Calculations on polar orthorhombic (Pca21) Hf0.5Zr0.5O2 with Ga on 6.25% of the cation sites and compensating vacancies on 1.56% of the O sites (clamped to the polar phase's (001) plane at 0% biaxial strain, in its own lowest orientation, one quasi-random Hf15Zr15Ga2O63 cell) with r²SCAN+rVV10 yield an average AIM (Bader) charge of Ga of 2.01 e, an average AIM (Bader) charge of Hf of 2.73 e, an average AIM (Bader) charge of Zr of 2.69 e and an average AIM (Bader) charge of O of -1.35 e.